{"formula": "CaBO3", "sg": "P1", "xc": "DFT (r2SCAN)", "remark": "doubtful", "hole mass (harmonic mean over directions) [m_e]": 2.789}
{"formula": "Mg2ZnAs2 (magnesium zinc arsenide)", "sg": "P3m1", "case": "-0.75% (0001) biaxial strain", "xc": "DFT (LDA)", "energy relative to the unstrained cell [meV/atom]": 1.029, "mean in-plane stress, positive in tension [GPa]": -1.155}